First-principles data

Na(110) on top of LaAlO3(11−20) | r2SCAN+rVV10 with HSE06 band edges | Schottky barrier Φ_n: 0.668 eV
Zn(0001) on top of anatase-type TiO2(101) | r2SCAN+rVV10 with HSE06 band edges | Schottky barrier Φ_n: 0.122 eV
ZnS(001)/Tl interface | r2SCAN with HSE06 band edges (remark: this method failed a lab check: a barrier's change between two contacts on one III–V crystal; this method failed a lab check: a barrier's change between two nitrides or other such compounds on Si or Ge) | Schottky barrier Φ_n: 1.95 eV | Schottky barrier Φ_p: 1.41 eV
orthorhombic RuB2(110) on a CaFe2O4-type SrY2O4(001) substrate | r2SCAN+rVV10 with HSE06 band edges (remark: this method failed a lab check: a barrier's change between two metals on one substrate) | Schottky barrier Φ_n: 1.85 eV | Schottky barrier Φ_p: 3.45 eV
Os(0001) on top of baddeleyite-type ZrO2(−111) | r2SCAN+rVV10 with HSE06 band edges | Schottky barrier Φ_n: 2.05 eV
tetragonal Ta5Si3(110) on an α-AlAsO4(01-12) substrate | r2SCAN+rVV10 with HSE06 band edges (remark: this method failed a lab check: a barrier's change between two metals on one substrate) | Schottky barrier Φ_n: 1.37 eV | Schottky barrier Φ_p: 4.86 eV
Pt(001) on LiNbO3(11−20) (lithium niobate structure) | r2SCAN+rVV10 with HSE06 band edges | Schottky barrier Φ_n: 1.54 eV
BeTe(110)/Mo3Si interface | r2SCAN with HSE06 band edges (remark: this method failed a lab check: a barrier's change between two contacts on one III–V crystal; this method failed a lab check: a barrier's change between two nitrides or other such compounds on Si or Ge) | Schottky barrier Φ_n: 1.83 eV | Schottky barrier Φ_p: 0.577 eV